DFT results

[rev-vdW-DF2] hydroxylated α-cristobalite SiO₂(101) (single silanols, 4.9 OH/nm²), band of the antisymmetric Mo-Cl stretch of Cl bonded to Mo (one mode per cell) at the reacting site before the step O-MoCl4* + H2S → O-MoCl3(SH)* + HCl (earlier: MoCl5 binds at O-H and loses Cl as HCl), 1.6 nm² cell: average length of the bonds undergoing the stretching vibration = 2.253 Å
[r2SCAN+rVV10] Ru(0001) (clean), band of the Ru-F stretch of F bonded to Mo and Ru (mixed with the antisymmetric Mo-F stretch of F bonded to Mo and Ru; 3 modes per cell) at the reacting site after the step MoF6 → MoF5* + F*, 1.0 nm² cell (remark: the product may have lower forms): average length of the bonds undergoing the stretching vibration = 2.174 Å, Cartesian harmonic force constant k coupling the two atoms along their bond = 3.4 eV/Å², share of the assigned vibration in the band = 47 %
[rev-vdW-DF2] amorphous InGaZnO4 with 6.9 OH per nm², band of the antisymmetric W-O stretch of O bonded to Ga and W (mixed with the Ga-O stretch of O bonded to Ga and W; one mode per cell) at the reacting site after the step O-H* + O-WF5* → (O)2WF4* + HF (earlier: WF6 binds at O-H and loses F as HF), 1.2 nm² cell (remark: one small patch, and a learned potential made the glass; the product may have lower forms): average length of the bonds undergoing the stretching vibration = 1.827 Å
[GGA-PBEsol] p(2×2)-O on Ir(111) at a quarter monolayer in fcc hollows, band of the Ru-C stretch of CH bonded to two C and Ru (mixed with the skeletal bend at CH bonded to two C and Ru; one mode per cell) at the reacting site after the step RuCp2 → Ru(C5H5)* + C5H5*, 1.0 nm² cell (remark: the product may have lower forms): average length of the bonds undergoing the stretching vibration = 2.190 Å
[r2SCAN+rVV10] β-Si₃N₄(0001) with 6.0 NH₂/nm² and 6.0 NH/nm², band of the N-H stretch of NH bonded to two Si (one mode per cell) at the reacting site after the step N-H* + B2H6 → N-B2H5* + H2, 1.5 nm² cell (remark: the product may have lower forms): average length of the bonds undergoing the stretching vibration = 1.013 Å, Cartesian harmonic force constant k coupling the two atoms along their bond = 40.7 eV/Å²
[r2SCAN+rVV10] MgO(100) (bare), band of the symmetric C-H stretch of CH3 bonded to Mg and Si (one mode per cell) at the reacting site after the step SiMe3(NMe2) → SiMe3* + NMe2*, 1.4 nm² cell (remark: the product may have lower forms): average length of the bonds undergoing the stretching vibration = 1.096 Å, Cartesian harmonic force constant k coupling the two atoms along their bond = 29.7 eV/Å²
[GGA-PBEsol] Mo(110) (clean), band of the C-H stretch of CH2 bonded to two Mo and O (the lower in wavenumber of 2 such; one mode per cell) at the reacting site after the step OMe* → H2C=O* + H* (earlier: OMe is adsorbed alone), 1.1 nm² cell (remark: the product may have lower forms): average length of the bonds undergoing the stretching vibration = 1.168 Å
[r2SCAN+rVV10] Si(100)-(2×1), with one H on each dimer atom, band of the symmetric Al-C stretch of CH3 bonded to Al (one mode per cell) at the reacting site after the step Si-H* + AlMe3 → Si-AlMe2* + CH4, 1.2 nm² cell (remark: the product may have lower forms): average length of the bonds undergoing the stretching vibration = 1.951 Å, Cartesian harmonic force constant k coupling the two atoms along their bond = 12.2 eV/Å², share of the assigned vibration in the band = 76 %
[HSE06-D3(BJ)] saturated AlN(101̄0) with one Al–OH bond per topmost Al and one N–H bond per topmost N, band of the antisymmetric Al-N stretch of NH bonded to three Al (one mode per cell) at the reacting site before the step O-H* + HfCl4 → O-HfCl3* + HCl, 0.9 nm² cell: average length of the bonds undergoing the stretching vibration = 1.894 Å
[r2SCAN+rVV10] clean Si₀.₅Ge₀.₅(001) with the 2×1 reconstruction, band of the Si-Si stretch of SiH3 bonded to Si (mixed with the motion of the slab's own bonds; one mode per cell) at the reacting site after the step Si2H6(g) → Si2H5* + H* (at the two atoms of one dimer (bare Si and bare Si)), 2.5 nm² cell (remark: the product may have lower forms): average length of the bonds undergoing the stretching vibration = 2.336 Å, Cartesian harmonic force constant k coupling the two atoms along their bond = 9.5 eV/Å², share of the assigned vibration in the band = 51 %
[rev-vdW-DF2] hydroxylated m-HfO₂(1̄11) surface (OH coverage: 2.3 nm⁻² terminal, 2.3 nm⁻² bridging), band of the C-C stretch of CH3 bonded to C (mixed with the rock of CH3 bonded to C; the lower in wavenumber of 2 such; one mode per cell) at the reacting site after the step OH* + EtSH → SEt* + H2O, 1.3 nm² cell (remark: the product may have lower forms): average length of the bonds undergoing the stretching vibration = 1.523 Å
[GGA-PBEsol] OH-terminated α-Al₂O₃(0001) with 15.3 bridging OH nm⁻², band of the symmetric C-H stretch of CH3 bonded to C (mixed with the antisymmetric C-H stretch of CH2 bonded to two C; one mode per cell) at the reacting site after the step O-H* + Ru(EtCp)2 → O-Ru(EtCp)* + EtCpH, 1.4 nm² cell (remark: the product may have lower forms): average length of the bonds undergoing the stretching vibration = 1.104 Å